Crystal  Space group  Case  Functional  Remark  Formation enthalpy [eV]
palladium bismuth selenide (Pd5BiSe)  No. 123  Pd_Bi^0 defect, supercell size: 28 atoms, reference: pure elements  MACE-MPA-0 (machine-learned potential)  -  1.0
ordered Ta0.5Nb0.5Mo3  No. 123  Ta_Nb^0 defect, supercell size: 32 atoms, reference: pure elements  r2SCAN  -  -0.1
Hg2Zn5Se2Te5  P1  neutral Te-on-Se antisite (next to 4 Zn), 28-atom cell, from the pure elements  r²SCAN+D4  -  0.4
rubidium copper fluoride (Rb2CuF5)  No. 123  Cu_i^0 defect, supercell size: 32 atoms, reference: pure elements  vdW-DF-cx  doubtful: it includes the strain energy of another functional's geometry  -2.3
CaSc2Pd2  P4/mbm  neutral Ca vacancy, 30-atom cell, from the pure elements  MACE-MPA-0 (machine-learned potential)  -  1.0
Mg4Pd3  R-3  neutral H interstitial, 28-atom cell, Pd-rich  PBEsol  -  -0.1
Mg-Pd-Ga compound MgPd2Ga  No. 123  Mg_Pd^0 defect, supercell size: 32 atoms, reference: pure elements  mBEEF  doubtful: it includes the strain energy of another functional's geometry  1.3
palladium copper arsenide (Pd5CuAs)  No. 123  Cu_Pd^0 defect (12-fold site), supercell size: 28 atoms, reference: pure elements  r2SCAN  -  0.0
thallium mercury selenide (Tl2HgSe2)  No. 14  V_Se^0 defect, supercell size: 30 atoms, reference: pure elements  r2SCAN  -  1.1
AlAs3B2  No. 156  V_Al^0 defect, supercell size: 54 atoms, reference: pure elements  OFR2  doubtful: it includes the strain energy of another functional's geometry  1.0
Co3Ga3Ge  R-3m  neutral Ge vacancy, 28-atom cell, from the pure elements  HSE06  doubtful: it includes the strain energy of another functional's geometry  2.0
Ta-Ir-Al compound TaIrAl  No. 189  Ta_Al^0 defect, supercell size: 27 atoms, reference: pure elements  rev-vdW-DF2  doubtful: it includes the strain energy of another functional's geometry  1.5